Simulation summary

r²SCAN+rVV10 with HSE06 band edges predicts that a film of cubic CoSi (111) on tetragonal MgAs₄ (100) (remark: this method failed a lab check: a barrier's change between two metals on one substrate) has a Schottky barrier Φn of 0.76 eV and a Schottky barrier Φp of 0.65 eV.
r²SCAN+rVV10 predicts that a bcc Mo (100)/tetragonal Ba₂ZrO₄ (001) stack has a shortest interfacial contact distance of 1.97 Å and an interface dipole barrier of 3.46 eV.
r²SCAN+rVV10 with HSE06 band edges predicts that a film of hexagonal CdS (0001)A on rhombohedral Fe₂O₃ (0001) has a valence-band edge of CdS above that of Fe₂O₃ of 0.22 eV and a conduction-band edge of CdS above that of Fe₂O₃ of -1.03 eV.
r²SCAN+rVV10 gives the 1L h-BN/TiS₂ interface a work of adhesion W_adh for rigid separation of 0.274 J m-2, a monolayer–substrate separation of 3.339 Å, a contact work function of 5.987 eV and a sheet-induced vacuum level shift of -0.222 eV.
r²SCAN+rVV10 gives an orthorhombic LaRh (010)/monoclinic As₂S₃ (010) stack (remark: this method failed a lab check: work of separation) a work per unit area to separate the interface into two free surfaces of 2.52 J m-2.
r²SCAN+rVV10 gives Fd-3m ZrMo2(100) on P4/nmm WO3(001) (remark: this method failed a lab check: work of separation) a work per unit area to separate the interface into two free surfaces of 3.31 J m-2.
HSE06 + SOC gives InP/In0.1875Al0.5625Ga0.25As on InP(001) a conduction-band edge of In₀.₁₈₇₅Al₀.₅₆₂₅Ga₀.₂₅As above that of InP of 0.364 eV, a valence-band edge of InP above that of In₀.₁₈₇₅Al₀.₅₆₂₅Ga₀.₂₅As of -0.253 eV, a computed Eg(InP) of 1.384 eV and a computed Eg(In₀.₁₈₇₅Al₀.₅₆₂₅Ga₀.₂₅As) of 1.495 eV.
r²SCAN+rVV10 gives a tetragonal TiAl (001)/trigonal CaCd₂As₂ (10-11) stack (remark: this method failed a lab check: work of separation) a work per unit area to separate the interface into two free surfaces of 2.85 J m-2.
r²SCAN+rVV10 predicts that the rock salt-structured MgO (110)/Cu (001) interface (remark: this method failed a lab check: a work of adhesion's change between two substrates) has a reversible work per unit area to separate the interface into two free surfaces of 1.83 J m-2, an effective work of adhesion min(W_sep, 2γ_metal) of 1.83 J m-2 and a θc of 95 °. As measured, Cu on MgO has a work of adhesion of 1.92 J/m² ((100) face, 298 K, solid 7 ML Cu film, roughness factor taken as 1.14, adsorption calorimetry).
r²SCAN+rVV10 predicts that a tetragonal HfSiS (001)/cubic YH₂ (110) stack has a work per unit area to separate the interface into two free surfaces of 1.43 J m-2, a shortest interfacial contact distance of 2.68 Å and a work function difference (HfSiS minus YH₂) of 3.01 eV.
r²SCAN+rVV10 with HSE06 band edges gives a film of layered LiNbO₂ (0001) on rhombohedral Al₄C₃ (0001) a valence-band edge of LiNbO₂ above that of Al₄C₃ of 2.02 eV and a conduction-band edge of LiNbO₂ above that of Al₄C₃ of 2.23 eV.
HSE06 + SOC gives the AlSb₀.₃₇₅As₀.₆₂₅/In₀.₂₅Al₀.₇₅As₀.₅Sb₀.₅ heterojunction on a (001) InP substrate a conduction-band edge of In0.25Al0.75As0.5Sb0.5 above that of AlSb0.375As0.625 of 0.156 eV, a valence-band edge of AlSb0.375As0.625 above that of In0.25Al0.75As0.5Sb0.5 of -0.234 eV, a computed Eg(AlAs₀.₆₂₅Sb₀.₃₇₅) of 1.523 eV and a computed Eg(In₀.₂₅Al₀.₇₅As₀.₅Sb₀.₅) of 1.445 eV.
r²SCAN with HSE06 band edges gives Fe on AlGaAs2(110) (remark: this method failed a lab check: a barrier's change between two contacts on one III–V crystal; this method failed a lab check: a barrier's change between two nitrides or other such compounds on Si or Ge) a Schottky barrier Φn of 0.63 eV and a Schottky barrier Φp of 1.11 eV.
r²SCAN+rVV10 predicts that a TiSi₂ (001) (Cmcm)/monoclinic NbAs₂ (20-1) stack has a work per unit area to separate the interface into two free surfaces of 2.26 J m-2, a shortest interfacial contact distance of 2.43 Å and a work function difference (TiSi₂ minus NbAs₂) of -0.55 eV.
r²SCAN+rVV10 gives a hexagonal MgB₂ (10-10)/tetragonal BaAu₂O₄ (112) stack (remark: this method failed a lab check: work of separation) a work per unit area to separate the interface into two free surfaces of 4.60 J m-2.
r²SCAN+rVV10 predicts that an orthorhombic CsS (011)/orthorhombic MgB₇ (001) stack has a work per unit area to separate the interface into two free surfaces of 0.98 J m-2, a shortest interfacial contact distance of 1.89 Å and an interface dipole barrier of -1.10 eV.
r²SCAN+rVV10 with HSE06 band edges gives a film of cubic CdS (110) on half-Heusler NbFeSb (110) a valence-band edge of CdS above that of NbFeSb of -1.74 eV and a conduction-band edge of CdS above that of NbFeSb of -0.89 eV.
r²SCAN+rVV10 with HSE06 band edges gives a film of trigonal Si₃N₄ (10-10) on cubic Tl₂PtCl₆ (110) a valence-band edge of Si₃N₄ above that of Tl₂PtCl₆ of 0.45 eV and a conduction-band edge of Si₃N₄ above that of Tl₂PtCl₆ of 4.04 eV.
r²SCAN+rVV10 with HSE06 band edges gives the Hf-ended orthorhombic perovskite-structured SrHfO₃ (010)/Cu (111) interface a Schottky barrier Φn of 2.67 eV.
r²SCAN predicts that RhBi on O-terminated diamond(110) has a specific interface energy γi of 1.74 J m-2.
dielectric-dependent PBE0 gives amorphous Mg0.5Si0.5O1.29N0.14 on 4H-SiC (remark: a learned potential made the glass) a computed gate dielectric bandgap of 6.702 eV.
r²SCAN with HSE06 band edges gives the MoSi₂–Si (110) interface, with segregated W (remark: this method failed its lab check) a Schottky barrier Φn of 0.56 eV and a Schottky barrier Φp of 0.56 eV.
r²SCAN with HSE06 band edges gives the HfZn₂–Ge (111) interface (remark: this method failed its lab check) a Schottky barrier Φn of 0.42 eV and a Schottky barrier Φp of 0.24 eV.
HSE06 + SOC predicts that the Zn₀.₆₂₅Cd₀.₃₇₅S₀.₃₇₅Te₀.₆₂₅/ZnS₀.₂₅Se₀.₂₅Te₀.₅ heterojunction on a (001) InP substrate has a conduction-band edge of ZnS₀.₂₅Se₀.₂₅Te₀.₅ above that of Zn₀.₆₂₅Cd₀.₃₇₅S₀.₃₇₅Te₀.₆₂₅ of 0.336 eV, a valence-band edge of Zn₀.₆₂₅Cd₀.₃₇₅S₀.₃₇₅Te₀.₆₂₅ above that of ZnS₀.₂₅Se₀.₂₅Te₀.₅ of 0.126 eV, a computed Eg(Zn₀.₆₂₅Cd₀.₃₇₅S₀.₃₇₅Te₀.₆₂₅) of 1.524 eV and a computed Eg(ZnS₀.₂₅Se₀.₂₅Te₀.₅) of 1.985 eV.